{"compound": "monoclinic In4NPAs2", "space_group": "Pm, #6", "system": "Pm order with 46% unlike pairs", "method": "PBE+D3(BJ)", "remark": "doubtful: it includes the strain energy of another functional's geometry", "energy difference ΔE with respect to the Pm arrangement having 62% dissimilar-atom pairs [meV atom⁻¹]": 21.19}